Calculated properties

HOScSe [P2_1/m]; r2SCAN; crystal density 4.078 g/cm³; mean distance to the closest neighbouring atom 1.697 Å; cell parameter a 5.442 Å; b 3.753 Å; c 6.141 Å; cell angle beta (conventional cell) 113.8 degrees